First-principles data

Formula & Space group & Case & Functional & Maximum distance from Te to its first-shell neighbors [angstrom] & Strain averaged over the two transverse directions [%] \\
\hline
Cd4SSe2Te & Pm & -0.75% uniaxial strain along [010] & DFT (PBE) & 2.844 & 0.254 \\